Simulation summary

formula & symmetry & theory & remark & formation energy per atom [eV/atom] \\
\hline
SnHfTi2O8 & P3m1 & PBEsol & doubtful & -2.68 \\